First-principles data

| Compound | Space group | Case | Theory | Surface energy σ [J m⁻²] |
|---|---|---|---|---|
| lead lanthanum tantalum oxide PbLa8Ta3O21 | No. 12 | (11-1) face | r2SCAN meta-GGA | 0.9 |
| wurtzite BAs | P63mc | (10-13) surface | r²SCAN+rVV10 | 1.9 |
| (01-15)-oriented Ti3Te2O12 surface | No. 148 | - | r2SCAN meta-GGA | 0.9 |
| (100)-oriented C32H34BO4N surface | No. 1 | - | r²SCAN+D4 | 0.1 |